First-principles data

When the band of the Si-O stretch of O bonded to Ir and Si (one mode per cell) at the reacting site after the step O-H* + Ir(MeCp)(chd) → O-Ir(chd)* + MeCpH (chd = 1,3-cyclohexadiene) on α-cristobalite SiO2(101) with 4.9 single silanols per nm² (1.6 nm² cell) is calculated with GGA-PBEsol (remark: not checked against measurements; the product may have lower forms), the infrared intensity (per cell, field normal to the surface) is 180 km/mol.